DFT results

[r²SCAN] Sc2BiSbSe4Te2 [Cm, No. 8] (remark: doubtful: it includes the strain energy of another functional's geometry): ΔHf = -1.1 eV per atom
[revTPSS] Hf2Ir [I4/mcm, No. 140] (remark: doubtful: it includes the strain energy of another functional's geometry): ΔHf = -0.7 eV per atom
[HSE] KNa2VO4 [I-42m, No. 121], at 5 GPa: lattice parameter a = 5.643 Å, c = 6.936 Å, crystal density = 3.008 g/cm³, average nearest-neighbor distance ⟨dNN⟩ = 1.961 Å, shortest Na–neighbor distance in the first coordination shell = 2.222 Å, first-shell Na bond distance (max.) = 2.222 Å
[HSE06+D3(BJ)] AsPTe3 [Cm, No. 8]: average volume per atom = 26 Å^3/atom